Simulation summary

LDA gives a sheet of YZnPS in R-3m (1 layer) an IP of 6.30 eV.
r2SCAN+D3(BJ) gives a free-standing 2D crystal of RhBr3 in C2/m, monoclinic (3-layer) an electron affinity of 4.78 eV.